| compound | symmetry | theory | remark | formation enthalpy [eV atom⁻¹] |
|---|---|---|---|---|
| AgCa2LiCl6 | R3, #146 | r²SCAN | - | -2.16 |
| Zn2Ni3Y3N2 | R-3m, #166 | MS-B86bl | doubtful: it includes the strain energy of another functional's geometry | -0.32 |
| Sc3Mg5 | Cmmm, #65 | TM | doubtful: it includes the strain energy of another functional's geometry | -0.04 |
| ZnLi3 | Fm-3m, #225 | HSE06 | doubtful: it includes the strain energy of another functional's geometry | -0.08 |